barium aluminum vanadium sulfide (Ba2AlVS6) [P4/mmm] by DFT (PBE) → DOS within ~0.2 eV of EF 0.524 states/eV per atom, spin polarization near the Fermi level 36.01 %
hcp elemental magnesium, at 1.5 GPa by r2SCAN meta-GGA → DOS within ~0.2 eV of EF 0.375 states/eV per atom, direction-averaged Drude plasma frequency 7.350 eV, bare in-plane plasma frequency ωp,ab 7.101 eV, c-axis Drude plasma frequency 7.825 eV, orientation-averaged ρλ product 10.41 10⁻¹⁶ Ω m², basal-plane ρλ 11.03 10⁻¹⁶ Ω m²
cobalt nickel silicide (Co3NiSi4) [R3] by revTPSS → DOS within ~0.2 eV of EF 0.389 states/eV per atom
B2 BeNi by DFT (PBE) → DOS within ~0.2 eV of EF 0.486 states/eV per atom, average band velocity magnitude at EF 4.277 10⁵ m/s
scandium(III) nitride (ScN) [Fm-3m] by DFT-LDA → DOS within ~0.2 eV of EF 0.036 states/eV per atom, VRH shear modulus G 175.4 GPa, E_VRH 419.1 GPa, C11 465.7 GPa, C12 110.5 GPa, C44 173.9 GPa
D022 tantalum trialuminide by PW91 → DOS within ~0.2 eV of EF 0.159 states/eV per atom, average band velocity magnitude at EF 3.355 10⁵ m/s
cadmium gold oxide (Cd2Au2O5) [P-3m1] by RPBE+D3 → DOS within ~0.2 eV of EF 0.569 states/eV per atom
Sc-Nb-Sn compound ScNbSn4 [F222], +3% biaxial strain in the (010) plane, other dimensions held by DFT (PBE) → DOS within ~0.2 eV of EF 0.523 states/eV per atom, strain-induced change in total energy 27.49 meV per atom, mean in-plane stress σ∥ (positive = tensile) 6.105 GPa
Hf4TiN5 [I4/mmm], -0.5% biaxial strain in the (001) plane by DFT (PBEsol) → DOS within ~0.2 eV of EF 0.334 states/eV per atom, strain-induced change in total energy 1.206 meV per atom, mean in-plane stress σ∥ (positive = tensile) -3.592 GPa
hexagonal antiperovskite NaBa3N, +1.5% shear strain between [0001] and [1-100] by DFT (PBEsol) → DOS within ~0.2 eV of EF 0.774 states/eV per atom, strain-induced change in total energy 0.028 meV per atom, τ 0.019 GPa
SrGeTeSe6 [P312] by DFT (PBE) (remark: doubtful) → DOS within ~0.2 eV of EF 0.537 states/eV per atom
ordered WTiSi1.5Ge0.5 [Pmm2], -2% biaxial strain in the (010) plane by revPBE → DOS within ~0.2 eV of EF 0.380 states/eV per atom, strain-induced change in total energy 10.08 meV per atom, mean in-plane stress σ∥ (positive = tensile) -5.670 GPa
Mo-Rh-Ni compound MoRhNi2 [P3m1] by MS2 → DOS within ~0.2 eV of EF 1.295 states/eV per atom, average band velocity magnitude at EF 2.620 10⁵ m/s
Sn2Cu [Fm-3m] by DFT (PBEsol) (remark: doubtful) → DOS within ~0.2 eV of EF 0.464 states/eV per atom, average band velocity magnitude at EF 11.28 10⁵ m/s
ordered Ba0.5Ca0.5Pd2P2 [I4/mmm] by DFT-LDA → DOS within ~0.2 eV of EF 0.335 states/eV per atom
HfZrC2 [R-3m] by DFT-LDA → DOS within ~0.2 eV of EF 0.148 states/eV per atom
iron tin carbide (Fe3SnC) [Pm-3m] by DFT (PBEsol) (remark: doubtful) → DOS within ~0.2 eV of EF 0.883 states/eV per atom
niobium vanadium gallium germanide (Nb3V3GaGe) [R3] by DFT (PBE) → DOS within ~0.2 eV of EF 1.648 states/eV per atom
hafnium tantalum silicide (HfTaSi4) [F222] by rSCAN → DOS within ~0.2 eV of EF 0.206 states/eV per atom
Cd5ZnP2BiAs [Amm2], -1.5% biaxial strain in the (001) plane by DFT (PBEsol) (remark: doubtful) → DOS within ~0.2 eV of EF 0.089 states/eV per atom
niobium(III) nitride (NbN) [Fm-3m], at 3 GPa by DFT (PBEsol) → DOS within ~0.2 eV of EF 0.467 states/eV per atom
ordered TaSe1.5S0.5, freestanding sheet by PW91 → DOS within ~0.2 eV of EF 0.713 states/eV per atom
Ni-Cu-Al compound Ni2Cu3Al3 [C2/m], -1.5% biaxial strain in the (010) plane by r²SCAN+rVV10 → DOS within ~0.2 eV of EF 0.324 states/eV per atom
1T-titanium(IV) selenide [P-3m1] by LDA (VWN) → DOS within ~0.2 eV of EF 0.329 states/eV per atom, average band velocity magnitude at EF 4.254 10⁵ m/s